Within RPBE//rev-vdW-DF2, Ir(CH<sub>3</sub>C(O)CHC(CH<sub>2</sub>)O)(acac)* → Ir(acac)* + CH<sub>3</sub>C(O)CHC(CH<sub>2</sub>)O* on the Ir(100) surface (acac: acetylacetonate) (remark: the barrier may be far too high, as the path may not begin at the reactant's lowest pose) is found to have an activation energy from the adsorbed reactant of 0.57 eV.

the surface reaction CCNH_ads → CCN_ads + H_ads on single-crystal Pt(111) was studied in r2SCAN+rVV10//rev-vdW-DF2 (remark: the same calculation in rev-vdW-DF2 missed its lab check), where its activation energy from the adsorbed reactant equals 1.13 eV.

Within RPBE//rev-vdW-DF2, the reaction Rh(C2H4)2(Cp)* → Rh(C2H4)2* + (Cp)* on Rh(111) precovered with 10.2 O per nm² (1.57 nm² cell) (remark: includes a transfer of charge that depends on the cell, and is probably overstated; the barrier may be too high, as the path starts above the reactants' lowest state; DFT didn't follow the whole path; the reactant is unbound in this method, so this means little) is found to have an activation energy from the adsorbed reactant of 1.59 eV.

Within optB88-vdW//rev-vdW-DF2, the reaction MoH2(EtCp)2* → MoH(EtCp)2* + H* on Mo(110) precovered with 9.1 H per nm² (1.75 nm² cell) (remark: the same calculation in rev-vdW-DF2 missed its lab check on clean surfaces' barriers; an adsorbate's ring lies on the surface, and has nearly left its metal) is found to have an activation energy from the adsorbed reactant of 0.28 eV.

the Si<sub>3</sub>H<sub>8</sub>* → SiH<sub>3</sub>SiHSiH<sub>3</sub>* + H* step on Co/Si-terminated CoSi(100) carrying 2.6 preadsorbed acetylacetonate (acac) ligands per nm² (1.56 nm² cell, acac: acetylacetonate) was studied in RPBE//rev-vdW-DF2 (remark: an adsorbate has partly split; it may split as it lands), where its activation energy from the adsorbed reactant equals 0.27 eV.

Within rev-vdW-DF2, the reaction Ru(C2H5)Cp(CO)2* → Ru(cyclo[CCHCHCHCH])(C2H5)(CO)2* + H* on Ru(10-15) precovered with 8.9 CO per nm² (1.69 nm² cell) (remark: this method missed its lab check on clean surfaces' barriers; the barrier may be far too high, as the path may not begin at the reactant's lowest pose) is found to have an activation energy from the adsorbed reactant of 1.13 eV.

Within r2SCAN+rVV10//rev-vdW-DF2, Al(CH<sub>3</sub>)Cl<sub>2</sub>* → Al(CH<sub>3</sub>)Cl* + Cl* on Al/Ru-terminated RuAl(110) (remark: the same calculation in rev-vdW-DF2 missed its lab check; the slab's lower magnetic state isn't used) is found to have an activation energy from the adsorbed reactant of 0.07 eV and an apparent activation barrier, referenced to the gas-phase reactant of -2.34 eV.

the reaction NiCp(NO)* → Ni(NO)* + (Cp)* on Al/Ni-terminated NiAl(110) precovered with 12.8 Al per nm² (0.94 nm² cell) was studied in r2SCAN+rVV10//rev-vdW-DF2 (remark: the same calculation in rev-vdW-DF2 missed its lab check on clean surfaces' barriers; the surface itself rearranges), where its activation energy from the adsorbed reactant equals 0.02 eV and its apparent activation barrier, referenced to the gas-phase reactant equals -3.43 eV.

CHCHCHCHCCHCH* → CHCHCCHCCHCH* + H* on Al/Cu-terminated η2-CuAl(001) (axes b < c < a) was studied in optB88-vdW//rev-vdW-DF2 (remark: the same calculation in rev-vdW-DF2 missed its lab check), where its activation energy from the adsorbed reactant equals 1.03 eV.

the surface reaction CHCHC_ads → CHC_ads + CH_ads on Mo<sub>5</sub>Si<sub>3</sub>(110), Si termination was studied in optB88-vdW//rev-vdW-DF2 (remark: the same calculation in rev-vdW-DF2 missed its lab check), where its activation energy from the adsorbed reactant equals 0.86 eV.

Within optB88-vdW//rev-vdW-DF2, the reaction HfHNCl* → HfHCl* + N* on Hf/N-terminated HfN(100) (remark: the same calculation in rev-vdW-DF2 missed its lab check) is found to have an activation energy from the adsorbed reactant of 3.02 eV.

SiH<sub>4</sub>* → SiH<sub>3</sub>* + H* on Si-terminated CoSi<sub>2</sub>(111) with 2.7 Cp nm⁻² preadsorbed (1.49 nm² cell) was studied in r2SCAN+rVV10//rev-vdW-DF2 (remark: the same calculation in rev-vdW-DF2 missed its lab check on clean surfaces' barriers; the barrier may be too high, as the path starts above the reactants' lowest state; the layer rearranges into a higher form than its reference, and a lower one may exist; the search may have missed a lower arrangement of the layer; the saddle is mainly another motion than the bond's breaking), where its activation energy from the adsorbed reactant equals 0.91 eV, its reverse reaction barrier with respect to separately adsorbed products equals 1.70 eV and its apparent activation barrier, referenced to the gas-phase reactant equals 0.67 eV.

Within r2SCAN+rVV10//rev-vdW-DF2, the reaction Ti(CH3)2Cp2* → Ti(CH2)(CH3)Cp2* + H* on Si-terminated C54-TiSi2(111) precovered with 8.8 Cl per nm² (1.82 nm² cell) (remark: the same calculation in rev-vdW-DF2 missed its lab check on clean surfaces' barriers; the surface itself rearranges; the layer rearranges into a lower form than its reference; the barrier may be far too high, as the path may not begin at the reactant's lowest pose; counts from the reactant's rearranged layer; the top may be too high, as its layer is in a higher form than the reactant's; may include a further rebuilding of the surface; only an estimate, as no saddle converged) is found to have an activation energy from the adsorbed reactant of 3.22 eV.

Within r2SCAN+rVV10//rev-vdW-DF2, the surface step Rh(PF<sub>3</sub>)* → Rh* + PF<sub>3</sub>* on the Al/Rh-terminated (110) facet of RhAl at 4.0 Al(CH<sub>3</sub>)/nm² precoverage (1.01 nm² cell) (remark: the same calculation in rev-vdW-DF2 missed its lab check on clean surfaces' barriers) is found to have an activation energy from the adsorbed reactant of 1.01 eV, a reverse reaction barrier with respect to separately adsorbed products of 1.32 eV and a change in transition-state energy from the clean surface, with both energies relative to the gas of -1.25 eV.

Within optB88-vdW//rev-vdW-DF2, the reaction RuCl2(CO)3* → RuCl2(CO)2* + CO* on Ru/Si-terminated CsCl-type RuSi(110) precovered with 5.1 Cl per nm² (0.97 nm² cell) (remark: the same calculation in rev-vdW-DF2 missed its lab check on clean surfaces' barriers; the surface itself rearranges; an adsorbed state may be short-lived; the saddle has no imaginary mode on a rigid slab; the layer rearranges into a higher form than its reference, and a lower one may exist) is found to have an activation energy from the adsorbed reactant of 0.71 eV.

Within optB88-vdW//rev-vdW-DF2, the reaction CH<sub>2</sub>CH* → C<sub>2</sub>H<sub>2</sub>* + H* on Al-terminated D023-ZrAl<sub>3</sub>(110) (remark: the same calculation in rev-vdW-DF2 missed its lab check) is found to have an activation energy from the adsorbed reactant of 0.89 eV.